When the thermal Mo ALD recipe on Mo(110) with the acetylacetonate MoO2(C5H7O2)2 dosed first and HCHO second (doses: 10 Pa for 2 s then 100 Pa for 10 s, with 5 s purges, acac: acetylacetonate) is calculated with a mean-field microkinetic model on r2SCAN+rVV10//rev-vdW-DF2 (worse than guessing on published processes) (remark: this model missed its lab check; the model has no sink for the precursor's carbon, so any that stays limits growth; saturation is unsure, as dense layers rebuild the surface; no growth of Mo, with solid C favoured; that may be false, as this functional puts deposition too far uphill; not yet steady), the net Mo deposition per ALD cycle at 100 °C is 0.00 atoms/nm².
When CF3CO* dissociation into CF3* and CO* on N-precovered Rh(111) (4.0 N/nm²) (lateral cell area: 1.01 nm²) is calculated with harmonic transition-state theory on optB88-vdW//rev-vdW-DF2 (remark: the same calculation in rev-vdW-DF2 missed its lab check on clean surfaces' barriers), the log10(kf/s⁻¹) at 200 °C is -2.0, the log10(kf/s⁻¹) at 300 °C is 0.7, the log10(kf/s⁻¹) at 400 °C is 2.7 and the common logarithm of the rate constant of the back reaction in s⁻¹ per site, at 300 °C and unit coverages is -8.3.